DFT results

We ran SevenNet-0 (machine-learned potential) on rhombohedral W6Cu7 (space group R-3m, #166) (+1% [1-100] uniaxial strain) and found that its energy relative to the unstrained cell is 0.066 meV/atom and its uniaxial stress, positive in tension is 0.981 GPa.

When orthorhombic Cd3MgS2Se2 (space group Cmmm, #65) (+1% [010] uniaxial strain) is calculated with DFT-LDA, the energy relative to the unstrained cell is 0.648 meV/atom and the uniaxial stress, positive in tension is 1.160 GPa.

When tetragonal W4Ni (space group I4/m, #87) (biaxial ε∥ = -2%, (001) plane) is calculated with MACE-MPA-0 (machine-learned potential), the energy relative to the unstrained cell is 8.605 meV/atom and the mean in-plane stress, positive in tension is -4.368 GPa.

When Co8NiAg (space group P3m1) (+3% biaxial strain in the (11-20) plane, other dimensions held) is calculated with SevenNet-0 (machine-learned potential), the energy relative to the unstrained cell is 24.81 meV/atom and the mean in-plane stress, positive in tension is 10.51 GPa.

When LaLiCdAs2 (space group P3m1) (+1.5% biaxial strain in the (0001) plane, other dimensions held) is calculated with PET-OMAD-S (machine-learned potential), the energy relative to the unstrained cell is 4.161 meV/atom and the mean in-plane stress, positive in tension is 1.843 GPa.

When Tl2SeCl4Br2 (space group I4/mmm) (+3% biaxial strain in the (001) plane, other dimensions held) is calculated with PET-OMat-S (machine-learned potential), the energy relative to the unstrained cell is 4.312 meV/atom and the mean in-plane stress, positive in tension is 0.693 GPa.

We ran GFN1-xTB (tight binding) on tetragonal SnPb2Si13 (space group P-42m, #111) (biaxial ε∥ = +1.2%, (001) plane) and found that its energy relative to the unstrained cell is 2.136 meV/atom and its mean in-plane stress, positive in tension is 1.154 GPa.

We ran SevenNet-l3i5 (machine-learned potential) on hexagonal SiO2 (space group P6322, #182) (-2.4% [11-20] uniaxial strain) (remark: doubtful: the cells may differ in a second way, such as a distortion that only some of them made, so their differences needn't come from the stated change) and found that its energy relative to the unstrained cell is 1.108 meV/atom and its uniaxial stress, positive in tension is -1.035 GPa.

When monoclinic TlCu3Se2 (space group C2/m, #12) (biaxial ε∥ = -1.5%, (001) plane) is calculated with DFT (PBEsol), the energy relative to the unstrained cell is 1.794 meV/atom and the mean in-plane stress, positive in tension is -1.012 GPa.

When tetragonal Cr5Ir (space group P4/mmm, #123) (biaxial ε∥ = +3%, (001) plane) is calculated with MACE-MPA-0 (machine-learned potential), the energy relative to the unstrained cell is 18.82 meV/atom and the mean in-plane stress, positive in tension is 8.136 GPa.

We ran MACE-MPA-0+D3(BJ) (machine-learned potential) on Ba2LaRuO6 (space group R-3) (+1% uniaxial strain along [0001]) and found that its energy relative to the unstrained cell is 0.505 meV/atom and its uniaxial stress, positive in tension is 1.002 GPa.

We ran DFT (PBEsol) on MgB4 (space group Pnma) (+2.4% biaxial strain in the (001) plane) and found that its energy relative to the unstrained cell is 9.229 meV/atom and its mean in-plane stress, positive in tension is 6.899 GPa.

We ran PET-MAD-S 1.6 (machine-learned potential) on trigonal Zn2Hg2SSe3 (space group P3m1, #156) (biaxial ε∥ = +2.4%, (0001) plane) and found that its energy relative to the unstrained cell is 8.421 meV/atom and its mean in-plane stress, positive in tension is 2.180 GPa.

We ran SevenNet-0 (machine-learned potential) on rhombohedral Cd3HgS4 (space group R3m, #160) ((11-20) in-plane biaxial strain of +3%, no out-of-plane cell relaxation) and found that its energy relative to the unstrained cell is 15.25 meV/atom and its mean in-plane stress, positive in tension is 2.963 GPa.

When monoclinic Cu2SiSe3 (space group P21/c, #14) (biaxial ε∥ = -1.5%, (001) plane) is calculated with DFT (PBEsol), the energy relative to the unstrained cell is 2.398 meV/atom and the mean in-plane stress, positive in tension is -1.234 GPa.

When monoclinic BaAl2ZrO6 (space group P21/c, #14) (biaxial ε∥ = +1.2%, (001) plane) is calculated with MACE-MPA-0 (machine-learned potential), the energy relative to the unstrained cell is 2.035 meV/atom and the mean in-plane stress, positive in tension is 1.890 GPa.

When tetragonal PuRh2Si2 (space group I4/mmm, #139) ((100) in-plane biaxial strain of +3%, no out-of-plane cell relaxation) is calculated with MACE-MPA-0 (machine-learned potential) (remark: not the ground state), the energy relative to the unstrained cell is 26.11 meV/atom and the mean in-plane stress, positive in tension is 7.742 GPa.

When ZnSnSb2 (space group I-42d) (+2.4% uniaxial strain along [110]) is calculated with DFT (r2SCAN), the energy relative to the unstrained cell is 3.820 meV/atom and the uniaxial stress, positive in tension is 1.597 GPa.

We ran DFT (r2SCAN) on tetragonal Hg4ZnSeTe4 (space group I-4m2, #119) (biaxial ε∥ = -2%, (001) plane) and found that its energy relative to the unstrained cell is 3.811 meV/atom and its mean in-plane stress, positive in tension is -0.928 GPa.

When cubic TiCo4Pt (space group F-43m, #216) (biaxial ε∥ = -1.5%, (111) plane) is calculated with DFT-LDA, the energy relative to the unstrained cell is 6.531 meV/atom and the mean in-plane stress, positive in tension is -6.455 GPa.

When an isolated sheet of GeBiSbTe4 (both in-plane lattice constants changed by +1.2%) is calculated with DFT (PBEsol), the energy relative to the unstrained cell is 1.899 meV/atom and the mean in-plane stress, positive in tension is 1.265 N/m.

When monoclinic BaHfSb2O8 (space group C2/m, #12) (biaxial ε∥ = +0.75%, (001) plane) is calculated with DFT (r2SCAN), the energy relative to the unstrained cell is 0.423 meV/atom and the mean in-plane stress, positive in tension is 0.766 GPa.

When monoclinic C13H6Cl2N3O2 (space group P21/c, #14) (biaxial ε∥ = -4.5%, (001) plane) is calculated with rVV10, the energy relative to the unstrained cell is 3.921 meV/atom and the mean in-plane stress, positive in tension is -1.298 GPa.

We ran PET-OMat-S (machine-learned potential) on orthorhombic PdSn3 (space group Cmce, #64) (biaxial ε∥ = +2%, (100) plane) and found that its energy relative to the unstrained cell is 6.591 meV/atom and its mean in-plane stress, positive in tension is 2.084 GPa.

When RhC6N6H3 (space group P-31m) (+1.2% biaxial strain in the (0001) plane) is calculated with PET-OMat-S (machine-learned potential), the energy relative to the unstrained cell is 0.258 meV/atom and the mean in-plane stress, positive in tension is 0.230 GPa.

We ran DFT (r2SCAN) on Ag4WO5 (space group I4/m) (+2% biaxial strain in the (001) plane) and found that its energy relative to the unstrained cell is 3.304 meV/atom and its mean in-plane stress, positive in tension is 2.169 GPa.

When TiAl3-type VPt3 (biaxial ε∥ = -2.4%, (001) plane) is calculated with SevenNet-0 (machine-learned potential), the energy relative to the unstrained cell is 12.68 meV/atom and the mean in-plane stress, positive in tension is -5.853 GPa.

When tetragonal Sc4AlInSi4 (space group P4/m, #83) (+2.25% shear deformation between [110] and [001]) is calculated with PET-MAD-S 1.6 (machine-learned potential), the energy relative to the unstrained cell is 1.907 meV/atom and the shear stress is 1.487 GPa.

We ran CHGNet 0.3.0 (machine-learned potential) on tetragonal LuGa2Al2 (space group I4/mmm, #139) (biaxial ε∥ = -1%, (001) plane) and found that its energy relative to the unstrained cell is 0.671 meV/atom and its mean in-plane stress, positive in tension is -0.531 GPa.

We ran PET-OMat-S (machine-learned potential) on rhombohedral LaInS2 (space group R-3m, #166) (biaxial ε∥ = +3%, (0001) plane) and found that its energy relative to the unstrained cell is 11.02 meV/atom and its mean in-plane stress, positive in tension is 1.987 GPa.

We ran r2SCAN+rVV10 on trigonal In2B4PSb5 (space group P3m1, #156) ((0001) in-plane biaxial strain of +1.5%, no out-of-plane cell relaxation) (remark: doubtful) and found that its energy relative to the unstrained cell is 5.266 meV/atom.

When rhombohedral Ga6Al2P5Sb3 (space group R3m, #160) (biaxial ε∥ = -0.8%, (11-20) plane) is calculated with DFT (r2SCAN), the energy relative to the unstrained cell is 1.453 meV/atom and the mean in-plane stress, positive in tension is -1.206 GPa.